{"compound": "film of BeO(10-10) on FeSi(100)", "method": "r2SCAN+rVV10 with HSE06 band edges", "VBM of the film relative to the substrate [eV]": -3.73, "CBM of the film relative to the substrate [eV]": 4.41}
{"compound": "film of Sr3V2O8(0001) on RbO(011)", "method": "r2SCAN+rVV10 with HSE06 band edges", "VBM of the film relative to the substrate [eV]": -2.30, "CBM of the film relative to the substrate [eV]": -0.568}
{"compound": "film of rhombohedral Ga2O3(01-12) on hexagonal GaN(11-20)", "experiment": "the interface of GaN with Ga2O3: valence band offset 0.9 eV (GaN's edge is the higher, anodic oxidation, P-F plot), conduction band offset 0.1 eV (Ga2O3's edge is the higher, polycrystalline Ga2O3, by oxidation, XPS Kraut method)", "method": "r2SCAN+rVV10 with HSE06 band edges", "VBM of the film relative to the substrate [eV]": -1.66, "CBM of the film relative to the substrate [eV]": -0.222}
{"compound": "Fm-3m HgF2(111) on C2/c ZrMo2O8(20-1), fit 2", "method": "r2SCAN+rVV10 with HSE06 band edges", "VBM of the film relative to the substrate [eV]": -0.547, "CBM of the film relative to the substrate [eV]": -2.39}
{"compound": "film of CaF2(110) on GdAlO3(001)", "method": "r2SCAN+rVV10 with HSE06 band edges", "remark": "4f levels left out", "VBM of the film relative to the substrate [eV]": -2.90, "CBM of the film relative to the substrate [eV]": -0.241}
{"compound": "film of Ca5P3O12F(11-20) on Zn3Mo2O9(001)", "method": "r2SCAN+rVV10 with HSE06 band edges", "VBM of the film relative to the substrate [eV]": -0.385, "CBM of the film relative to the substrate [eV]": 2.75}
{"compound": "film of CaCl2(100) on WSe2(0001)", "method": "r2SCAN+rVV10 with HSE06 band edges", "VBM of the film relative to the substrate [eV]": -3.87, "CBM of the film relative to the substrate [eV]": 1.76}
{"compound": "film of InSb(110) on CdTe(110)", "experiment": "the interface of InSb with CdTe: valence band offset 0.87 eV (in size)", "method": "r2SCAN+rVV10 with HSE06 band edges", "VBM of the film relative to the substrate [eV]": 0.735, "CBM of the film relative to the substrate [eV]": -0.467}
{"compound": "film of SrMg2N2(10-11) on CaMg2N2(10-11), lattice match 3", "method": "r2SCAN+rVV10 with HSE06 band edges", "VBM of the film relative to the substrate [eV]": 0.103, "CBM of the film relative to the substrate [eV]": -0.258}
{"compound": "film of RbLuSe2(0001) on Ba2HfS4(001)", "method": "r2SCAN+rVV10 with HSE06 band edges", "VBM of the film relative to the substrate [eV]": 1.81, "CBM of the film relative to the substrate [eV]": 2.84}
{"compound": "Fm-3m CsF(100) on P63/mmc AgAlO2(10-10)", "method": "r2SCAN+rVV10 with HSE06 band edges", "VBM of the film relative to the substrate [eV]": -1.46, "CBM of the film relative to the substrate [eV]": 3.00}
{"compound": "P63mc CdBr2(0001) [4H polytype] on P-421m BaS3(101)", "method": "r2SCAN+rVV10 with HSE06 band edges", "VBM of the film relative to the substrate [eV]": -2.95, "CBM of the film relative to the substrate [eV]": -1.51}
{"compound": "Fm-3m NaCl(100) on P42/mmc PtS(110), fit 2", "method": "r2SCAN+rVV10 with HSE06 band edges", "VBM of the film relative to the substrate [eV]": -2.51, "CBM of the film relative to the substrate [eV]": 2.61}
{"compound": "film of MgO(100) on AgLaOS(001), lattice match 3", "method": "r2SCAN+rVV10 with HSE06 band edges", "VBM of the film relative to the substrate [eV]": -2.52, "CBM of the film relative to the substrate [eV]": 1.78}
{"compound": "film of CaI2(0001) on In6S7(001)", "method": "r2SCAN+rVV10 with HSE06 band edges", "VBM of the film relative to the substrate [eV]": -1.44, "CBM of the film relative to the substrate [eV]": 2.13}
{"compound": "film of ZnTe(110) on PbS(110), lattice match 3", "method": "r2SCAN+rVV10 with HSE06 band edges", "VBM of the film relative to the substrate [eV]": -0.0210, "CBM of the film relative to the substrate [eV]": 1.57}
{"compound": "P3121 GeO2(10-11) on Fm-3m CaO(100)", "method": "r2SCAN+rVV10 with HSE06 band edges", "VBM of the film relative to the substrate [eV]": -1.95, "CBM of the film relative to the substrate [eV]": -1.83}
{"compound": "film of PbZrO3(001) on PbS(100)", "method": "r2SCAN+rVV10 with HSE06 band edges", "VBM of the film relative to the substrate [eV]": -1.75, "CBM of the film relative to the substrate [eV]": 1.34}
{"compound": "film of cubic CsPbBr3(100) on PbS(100)", "method": "r2SCAN+rVV10 with HSE06 band edges", "VBM of the film relative to the substrate [eV]": -0.0532, "CBM of the film relative to the substrate [eV]": 0.526}
{"compound": "film of tetragonal BaTiO3(100) on CaS(100)", "method": "r2SCAN+rVV10 with HSE06 band edges", "VBM of the film relative to the substrate [eV]": -1.70, "CBM of the film relative to the substrate [eV]": -1.82}
{"compound": "P63mc ZnO(11-20) on Pnna SnWO4(010)", "method": "r2SCAN+rVV10 with HSE06 band edges", "VBM of the film relative to the substrate [eV]": -0.905, "CBM of the film relative to the substrate [eV]": -0.162}
{"compound": "Fm-3m Li2Te(111) on P63/mmc GaS(0001)", "method": "r2SCAN+rVV10 with HSE06 band edges", "VBM of the film relative to the substrate [eV]": 1.33, "CBM of the film relative to the substrate [eV]": 1.98}
{"compound": "F-43m AlSb(110) on Fd-3m ZnGa2O4(110)", "method": "r2SCAN+rVV10 with HSE06 band edges", "VBM of the film relative to the substrate [eV]": 3.71, "CBM of the film relative to the substrate [eV]": 0.841}
{"compound": "Fm-3m KBr(100) on Fm-3m BaSe(100)", "method": "r2SCAN+rVV10 with HSE06 band edges", "VBM of the film relative to the substrate [eV]": -1.95, "CBM of the film relative to the substrate [eV]": 0.899}
{"compound": "film of monoclinic HfO2(111) on InTaO4(11-1)", "method": "r2SCAN+rVV10 with HSE06 band edges", "VBM of the film relative to the substrate [eV]": 0.484, "CBM of the film relative to the substrate [eV]": 0.790}
{"compound": "Pna21 BiInO3(100) on I-42d AgAlSe2(110)", "method": "r2SCAN+rVV10 with HSE06 band edges", "VBM of the film relative to the substrate [eV]": -1.34, "CBM of the film relative to the substrate [eV]": 0.182}
{"compound": "film of AlP(110) on CdP2(100)", "method": "r2SCAN+rVV10 with HSE06 band edges", "VBM of the film relative to the substrate [eV]": -0.398, "CBM of the film relative to the substrate [eV]": -0.250}
{"compound": "film of PbCl2(101) on RbYS2(10-14)", "method": "r2SCAN+rVV10 with HSE06 band edges", "VBM of the film relative to the substrate [eV]": -1.47, "CBM of the film relative to the substrate [eV]": -0.433}
{"compound": "Fm-3m RbCl(100) on Cmcm InBr(010), fit 2", "method": "r2SCAN+rVV10 with HSE06 band edges", "VBM of the film relative to the substrate [eV]": -2.69, "CBM of the film relative to the substrate [eV]": 2.30}
{"compound": "I4/mmm SnF4(001) on Pm-3m KZnF3(100)", "method": "r2SCAN+rVV10 with HSE06 band edges", "VBM of the film relative to the substrate [eV]": -4.32, "CBM of the film relative to the substrate [eV]": -5.16}
{"compound": "film of AgCl(100) on ZnSe(110)", "method": "r2SCAN+rVV10 with HSE06 band edges", "VBM of the film relative to the substrate [eV]": -0.766, "CBM of the film relative to the substrate [eV]": -0.748}
{"compound": "film of cubic ZnS(100) on t-HfO2(100)", "method": "r2SCAN+rVV10 with HSE06 band edges", "VBM of the film relative to the substrate [eV]": 2.05, "CBM of the film relative to the substrate [eV]": -0.855}